First-principles data

Compound & Symmetry & Method & Frequency of the strongest IR mode [cm⁻¹] & Maximum IR mode intensity [km/mol] & Infrared intensity sum [km/mol] & Largest ω_LO among the polar modes [cm⁻¹] \\
\hline
SnP2S6 & R3 & r²SCAN+rVV10 and r²SCAN & 562 & 1075 & 3204 & 597 \\
Pr2O2Se & P-3m1 & r2SCAN meta-GGA & 327 & 2154 & 3776 & 527 \\